Calculations on BaV2(P2O7)2 (space group P-1) with r²SCAN+U yield a Pugh's ductility index (B/G) of 1.29, a speed of sound (longitudinal) of 5.78 km/s, a shear wave velocity of 3.57 km/s, a v_m of 3.94 km/s, a T_Debye of 491 K and a theoretical minimum κ_L of 1.3 W/m-K.
Calculations on InGa2CrS6 (space group C2/c) with DFT-r2SCAN yield a Pugh's ductility index (B/G) of 2.02, a speed of sound (longitudinal) of 5.61 km/s, a shear wave velocity of 3.06 km/s, a v_m of 3.42 km/s, a T_Debye of 373 K and a theoretical minimum κ_L of 0.88 W/m-K.
Calculations on Li3CrO4 (space group P212121) with r²SCAN+U yield a Pugh's ductility index (B/G) of 2.08, a speed of sound (longitudinal) of 6.42 km/s, a shear wave velocity of 3.47 km/s, a v_m of 3.88 km/s, a T_Debye of 525 K and a theoretical minimum κ_L of 1.5 W/m-K.
With DFT-r2SCAN, we obtain for Rh2Pt8Zn (space group C2/m) (remark: metallic, and in good metals electrons carry most of the heat) a Pugh's ductility index (B/G) of 2.94, a speed of sound (longitudinal) of 4.41 km/s, a shear wave velocity of 2.14 km/s, a v_m of 2.40 km/s, a T_Debye of 291 K and a theoretical minimum κ_L of 0.80 W/m-K.